According to LDA (VWN), Hg_Al in B2 cobalt aluminide (1-in-16 replacement) has an average DOS within approximately ±0.4 eV of the Fermi level of 0.509 states/eV per atom. According to DFT-r2SCAN, Zn_Ca^0 in Ca2 N1 Sb1 Zn1 in P4/mmm (calculated in a cell of 30 atoms) has an average DOS within approximately ±0.4 eV of the Fermi level of 0.111 states/eV per atom. According to vdW-DF2, Vac_Zn^0 (next to 2 Pd and 10 Zn) in Pd1 Zn7 in Fm-3m (calculated in a cell of 32 atoms) has an average DOS within approximately ±0.4 eV of the Fermi level of 0.263 states/eV per atom. According to WC, Pd1 Sb1 Sr1 in P6_3/mmc has an average DOS within approximately ±0.4 eV of the Fermi level of 0.688 states/eV per atom. At the DFT-PBEsol level, Fe_Co in Al1 Co1 Cu6 in Pmmm (1-in-4 replacement) shows an average DOS within approximately ±0.4 eV of the Fermi level of 0.529 states/eV per atom, a spin polarization ratio near the Fermi energy of -2.51 %, a total spin moment m_s of the cell of 0.997 μB and a largest on-site spin moment of 2.544 μB. At the DFT-HSE06 level, Au_Ir in Ir1 La1 Sr1 in P2_1/m (1-in-8 replacement) shows an average DOS within approximately ±0.4 eV of the Fermi level of 0.492 states/eV per atom. At the r2SCAN+rVV10 level, Nb_Cr in A15 trichromium silicide (1-in-24 replacement) shows an average DOS within approximately ±0.4 eV of the Fermi level of 0.631 states/eV per atom. At the TM level, P_As (site 3 of 3) in As4 Ca2 Nb1 Ni3 in C222 (1-in-12 replacement) shows an average DOS within approximately ±0.4 eV of the Fermi level of 0.492 states/eV per atom.